Computed values

DFT-HSE06 gives Cu$_6$Ni$_4$RuCo in Cm, monoclinic (remark: doubtful: it includes the strain energy of another functional's geometry) an energy of mixing from RuNi2Cu3 and CoNi2Cu3 in the Pm structure of -49.61 meV/atom.